Simulation summary

Formula; Symmetry; System; Method; Computed band gap [eV]
Be₂HgZnTe₄(112̄0); P3m1; d_slab = 10.4 Å; HSE; 2.18
LaPt₃Sb(100); I4mm; d_slab = 10.4 Å; r²SCAN; 0.00